Q: What does RPBE//r2SCAN+rVV10 give for the ligand transfer F* + Al(CH3)3 → CH3* + AlF(CH3)2, which hands CH3 to a top Hf atom (originally bonded to 5 F and 3 O; already with 1 CH3 in place of as many F) on fluorine-terminated m-HfO2(-111) with a F surface density of 18.3 nm⁻² (1.31 nm² surface cell) (remark: not checked against measurements; a surface atom is also pulled from its site; the starting surface has a lower form; the surface is metastable, as it has a lower form)?
A: The E(adsorbed products) − E(separated reactants) is -1.30 eV.

Task: estimate the r2SCAN+rVV10 result for the band of the symmetric Ru-F stretch of F bonded to three Ru (one mode per cell) at the reacting site after the step WF6 → WF5* + F* on pristine Ru(0001) (cell area 1.0 nm²) (remark: such values missed their lab check in r2SCAN+rVV10; the product may have lower forms).
Answer: wave number (harmonic) 384 cm⁻¹

Q: What does r2SCAN+rVV10 give for a shorted capacitor of wurtzite Al0.67Sc0.33N (0001) on Pt(111) and under Zr-ended ZrN(111) (8 cation planes thick, ordered alloy with zigzag chains of the rarer cation, fcc Pt and rock-salt ZrN strained to fit the film, abrupt single-domain model, polarized toward the top interface, at the interface that the polarization points toward) (remark: not checked against measurements)?
A: The interlayer spacing between the last cation layer of the film and the first electrode layer is 2.36 angstrom, the buckling Δz of the first electrode plane is 0.02 angstrom, the net Bader charge on the half of the electrode adjacent to the interface is 4.11 e/nm², the average net Bader charge of the outermost N in the film is -2.25 e and the maximum vertical offset Δz of the film's N from its outermost cations (positive toward the electrode) is -0.40 angstrom.

Q: What does RPBE on r2SCAN geometries give for a recoil event initiated on the silicon sublattice of disilicon dinitride oxide (sinoite-type, a > b > c, 3 N + 1 O coordinated site, 200 atoms, T = 0 K, PKA direction [-1 -0.34 0.94], 36° off the closest bond, passing 0.9 Å from the N atom 3.8 Å ahead, one run with a 32.6 eV recoil) (remark: not checked against measurements)?
A: The maximum potential energy along the trajectory relative to the perfect crystal is 23.32 eV.

Q: What does r2SCAN with semicore states give for an O atom (bonded to 1 In and 3 Zn at 1.90 to 2.08 Å) in amorphous In-Zn oxide (In:Zn = 1:5) (defect-free, quenched sample 6) (remark: such values missed their lab check; a learned potential made the glass)?
A: The NQCC C_Q for ¹⁷O is -2.63 MHz.

Task: estimate the LAK on r2SCAN geometries result for β-Ga2O3 (C2/m) with Bi on 4.17% of the Ga sites (1.6×10²¹ cm⁻³) (periodic array of neutral dopants, site beside 6 O, at the undoped r2SCAN lattice, site symmetry m, no spin-orbit coupling) (remark: not checked against measurements; the conduction band edge is ill-defined).
Answer: E(lowest split CBM level, doped) − E_CBM(undoped) -2.110 eV, spectral weight (split conduction band edge, lowest level) 24 %, E(2nd-lowest split CBM level, doped) − E_CBM(undoped) 0.395 eV and spectral weight of the second-lowest sublevel of the split CBM 74 %

Q: What does DD-r2SCAN give for N on O's site next to Zn on Sn's site in rutile SnO2 (space group P42/mnm) (in its lowest form at each charge) (remark: the supercell may bias an open shell's anisotropy; not checked against measurements)?
A: The formation energy sensitivity to equibiaxial tensile strain in the (001) plane for the defect with charge 0, ∂E_form/∂ε is 27 meV/%, the dE_f/dε for uniaxial stress ∥ [100] (ε > 0 in tension, q = 0, min. over orientations) is -38 meV/% and the maximum ∂E_form/∂ε over orientations, uniaxial tension along [100] with lateral relaxation, charge state 0 is 49 meV/%.

Task: estimate the r2SCAN+rVV10 result for a single Bi atom adsorbed on clean MgO(100).
Answer: shortest distance to an O atom at the transition state of the lowest-barrier hop 3.18 angstrom, height h at the TS of the most favorable hop, above the top atom of the clean surface 3.08 angstrom, Bader charge at the saddle point of the lowest-barrier hop -0.04 e and abs(ms) of the adatom from Hirshfeld partitioning, saddle point of the lowest-barrier hop 2.62 μB

Q: What does HSE06 give for O on P's site next to S on P's site in zinc-blende GaP (space group F-43m) (charge +1, spin 1/2, about Cs symmetry, nucleus: P with 4 Ga at 2.36 to 2.37 Å, 9.81 Å from the atom with the most spin) (remark: this charge is never the stable one)?
A: The spin density integrated over the atom's Voronoi cell is 0.003 electrons and the p-projected spin magnetization within the atom's PAW sphere is 0.002 electrons.

Task: estimate the transition-state theory on r2SCAN+rVV10 result for a Ge adatom on Mg(0001) (remark: this method missed its lab check on barriers; only a scale, as the barrier is under 3 kT).
Answer: hop frequency per pathway in the easiest direction at 100 °C 1.9e+11 s⁻¹, hop frequency per pathway in the easiest direction at 250 °C 4e+11 s⁻¹ and hop frequency per pathway in the easiest direction at 400 °C 6.1e+11 s⁻¹

Q: What does r2SCAN give for an interstitial hydrogen atom adjacent to zinc replacing gallium in gallium monoarsenide (in the q = 0 charge state) (remark: such values missed their lab check; one k-point can split like atoms by about 0.3 eV)?
A: The initial-state As 3d BE shift vs. pristine bulk (one atom, 2.5 Å from defect center) is 0.42 eV, the initial-state As 3d BE shift vs. pristine bulk (one atom, 2.6 Å from defect center) is -0.23 eV and the initial-state As 3d core-level binding-energy shift relative to the perfect crystal, averaged over 2 atoms 2.7 Å from the defect center is -0.23 eV.

Q: What does HSE06 give for Mg on Al's site next to Si on Al's site in rhombohedral LaAlO3 (space group R-3c) (in its lowest form at each charge) (remark: rough, as the host's stress is far from linear; the supercell may bias an open shell's anisotropy; not checked against measurements)?
A: The formation energy change ΔE_form at the VBM for defect charge +2 and a -1.5% hydrostatic change in cell volume is 80 meV, the formation energy change ΔE_form at the VBM for defect charge +2 and a +1.5% hydrostatic change in cell volume is -85 meV, the formation enthalpy change of the defect in charge state +2 with +2% equibiaxial strain in the (001) plane, Fermi energy at the valence-band edge is -186 meV, the strain-induced shift in formation energy for the lowest-energy defect orientation, uniaxial stress along [100], -1% strain, q = +2, EF = E_VBM is 203 meV and the strain-induced shift in formation energy for the lowest-energy defect orientation, uniaxial stress along [100], +1% strain, q = +2, EF = E_VBM is 38 meV.

Q: What does ωB97M-V/SMD//B3LYP-D4 give for the second transition state in the aqueous cleavage of the Al-N bond of Al(NH2)2(NH3)-NHAl(NH2)2(NH3) (a cluster model of AlN) by HF2⁻ (3 further explicit waters, etchant at 1 mol/L, a path on which the metal first binds the new group; at this point: Al-N breaks)?
A: The Al–N(leaving group) Wiberg bond index is 0.12, the IAO atomic charge at the Al centre is 1.40 e and the leaving-nitrogen IAO charge is -1.05 e.

Task: estimate the harmonic transition-state theory on rev-vdW-DF2 result for the reaction Hf(NH3)Br* → Hf(HBr)(NH2)* on Hf/N-terminated HfN(100) (remark: this method missed its lab check on barriers; the path's real top is probably higher; only an estimate, as no saddle converged; a reactant or product has no intact minimum).
Answer: lg(k_fwd/s⁻¹) at 200 °C -3.8, lg(k_fwd/s⁻¹) at 300 °C -0.9 and lg(k_fwd/s⁻¹) at 400 °C 1.1

Task: estimate the r2SCAN+rVV10 result for Ru at the coherent Cu(111)/bilayer h-BN interface (most open Cu site, solute density 1/0.66 nm⁻², coincidence cell 1:1, twist 0°, ε(BN) = 0.7%, 0.7%) (remark: not checked against measurements; an idealized interface, with no sites tried inside the BN).
Answer: segregation energy relative to a substitutional site in bulk Cu (negative = favorable segregation) 0.24 eV

Task: estimate the r2SCAN result for the hexagonal beryllium monoxide (0001) surface (space group P6_3mc, no. 186) (21.9 Å wurtzite slab, 1×1 in-plane cell, relaxed, cut plane between layers 1.65 Å apart, Be/O-terminated, on the Be termination, the O lying 0.47 Å below the outermost atom) (remark: may depend on the slab's thickness).
Answer: outward displacement from the ideal bulk position 0.07 angstrom, in-plane displacement from the bulk position 0.00 angstrom, Bader effective charge Q -1.97 e, d_min(O-Be) 1.626 angstrom and local magnetic moment 0.00 μB

Q: What does r2SCAN give for Li on Ga's site next to N on O's site in β-Ga2O3 (space group C2/m) (charge +2, at a 3-fold site of O and a 4-fold site of Ga, C1 symmetry, atom: the defect's N, with 2 O, 1 Ga and 1 Li as neighbours)?
A: The on-site force constant along the stiffest axis (all other atoms fixed) is 41.8 eV/Å², the second-largest eigenvalue of the single-atom Hessian (all other atoms frozen) is 33.5 eV/Å² and the on-site force constant along the softest direction (all other atoms fixed) is 7.22 eV/Å².

Q: What does ωB97M-V/SMD//B3LYP-D4 give for the Si(NH2)3-NH2 + H3PO4 reaction in water (Si–N bond breaking, silicon nitride cluster model) (4 additional explicit water molecules, 1 M etchant, associative mechanism) (remark: this method missed its lab check)?
A: The relative electronic energy of the pre-reactive complex (separated reactants set to zero) is -80.8 kJ/mol, the electronic energy of the first saddle point (Si–O bond formation) measured from the separated reactants is -60.8 kJ/mol, the electronic energy of formation of the first intermediate (adduct) from the isolated reactants is -102.3 kJ/mol, the Eel(TS2, 3 H transfers) − Eel(separated reactants) is -86.0 kJ/mol, the electronic energy of the second reaction intermediate (adduct) measured from the reactants at infinite separation is -164.8 kJ/mol and the electronic energy change from the separated reactants to transition state 3 (hydrogen transfer) is -150.9 kJ/mol.

Task: estimate the r2SCAN+rVV10 result for a shorted capacitor of tetragonal (P42/nmc) ZrO2 (100) between RuAl(110) electrodes (8 cation planes thick, clamped to the polar phase's lattice, pseudocubic indices, fourfold axis in the plane along the polar phase's long axis, CsCl-type RuAl strained to fit the film, abrupt single-domain model, at the narrower of its two interfaces) (remark: not checked against measurements).
Answer: density of atomic contacts across the interface between film-side Zr and electrode-side Ru 15.0 per nm², length of the shortest contact between zirconium in the film and ruthenium in the electrode 2.77 angstrom, average Zr–Ru contact length (Zr in the film, Ru in the electrode) 3.18 angstrom, density of atomic contacts across the interface between film-side Zr and electrode-side Al 12.5 per nm², length of the shortest contact between zirconium in the film and aluminum in the electrode 2.94 angstrom and average Zr–Al contact length (Zr in the film, Al in the electrode) 3.16 angstrom

Task: estimate the r2SCAN result for tetragonal silicon(IV) oxide (space group P4_12_12, no. 92) (α-cristobalite structure, tension along [110] under uniaxial stress).
Answer: lateral strain normal to both the tensile axis and [001] at 1% elongation 0.0 %, lateral strain normal to both the tensile axis and [001] at 2.5% elongation -0.1 % and lateral strain normal to both the tensile axis and [001] at 5% elongation 0.1 %

Task: estimate the RPBE ΔSCF on r2SCAN+rVV10 geometries result for an F atom (bonded to Ta; F-Ta 1.86 Å; one of 2 alike) of intact adsorbed TaF5 on bare NiSi(010), in the setting Pnma, whose b is the shortest axis (coverage 0.89 per nm²) (remark: its lab check passed, but had no case like this; the thin slab distorts; the surface is metastable, as it has a lower form; partly dissociated, with a bond stretched by over 18%; at best metastable, as a reacted form is lower).
Answer: F 1s BE (vs. EF, one-point calibration to experiment) 684.89 eV

Q: What does PBEsol + Landauer transport give for O at the Σ5 (001) twist grain boundary in fcc Ir (substituting for Ir, 1.35 solute atoms per nm²) (remark: the same calculation in r2SCAN missed its lab check on pure metals' clean boundaries; may not be converged)?
A: The solute-induced increase in specific grain boundary resistance is 0.067 fΩ m², the RA is 0.667 fΩ m², the R̄ is 57.7 % and the area-normalised Landauer conductance, G/A is 0.8640 ×10¹⁵ S/m².

Q: What does PBEsol give for polar orthorhombic (Pca21) Hf0.25Zr0.75O2 with Sc on 6.25% of the cation sites and compensating vacancies on 1.56% of the O sites (stress-free, one quasi-random Zr23Hf7Sc2O63 cell, uniform polarization reversal through the tetragonal structure) (remark: the same calculation in r2SCAN+rVV10 missed its lab check; real films switch at far lower fields)?
A: The intrinsic coercive field from max. dE/dP along the path, forward switching is 9.7 MV/cm and the Ec,int from the path's maximum slope, backward direction is 8.9 MV/cm.

Q: What does r2SCAN ΔSCF on r2SCAN+rVV10 geometries give for a C atom (bonded to 3 H and N; one of 6 alike) of intact adsorbed ZrCp(NMe2)3 on TiN(100) (clean surface) (coverage 0.86 × 10¹⁴ cm⁻²) (remark: not checked against measurements)?
A: The initial-state part of the C 1s shift (relative to C bonded to 3 H and N in gaseous ZrCp(NMe2)3, after adding the adsorbate-free surface's work function) is 0.48 eV.